Calculated properties

We ran SevenNet-l3i5 (machine-learned potential) on Ag3Au5 [I4/mmm] and found that its lowest optical phonon at the zone centre (negative if imaginary) is 54.52 cm⁻¹.
We ran PET-OMat-S+D3(BJ) (machine-learned potential) on RbMgLaMoO6 [F-43m] and found that its lowest optical phonon at the zone centre (negative if imaginary) is -169.7 cm⁻¹.
We ran revPBE on rutile SnO2 [P42/mnm] (+1.5% uniaxial strain along [001]) and found that its lowest optical phonon at the zone centre (negative if imaginary) is 65.71 cm⁻¹.
We ran PBE on PbCd2Se3 [P-3m1] and found that its lowest optical phonon at the zone centre (negative if imaginary) is 32.12 cm⁻¹.